DFT results

Q: What does PBE give for rutile hafnium oxide?
A: The energy relative to the fluorite phase is -60.89 meV atom⁻¹.

Task: estimate the AM05 result for baddeleyite (zirconia) (remark: doubtful: it includes the strain energy of another functional's geometry).
Answer: energy relative to the fluorite phase -56.86 meV atom⁻¹